Computed values

the ligand-release step Mo((CH3)3CN)2(N(CH3)2)2_ads → Mo((CH3)3CN)(N(CH3)2)2_ads + (CH3)3CN_ads on O-precovered Mo(321) (7.8 O per nm²) (A = 1.67 nm²) was studied in rev-vdW-DF2 (remark: this method missed its lab check on clean surfaces' barriers), where its energy of the transition state relative to the gas-phase reactant equals -2.09 eV.
the reaction Ru(CH3)Cp(CO)2* → RuCp(CO)2* + CH3* on Ru(0001) precovered with 6.3 CH3 per nm² (A = 1.59 nm²) was studied in optB88-vdW//rev-vdW-DF2 (remark: the same calculation in rev-vdW-DF2 missed its lab check on clean surfaces' barriers; the layer rearranges into a higher form than its reference, and a lower one may exist; the search may have missed a lower arrangement of the layer; any barrier to entering the layer is left out), where its energy of the transition state relative to the gas-phase reactant equals -0.51 eV.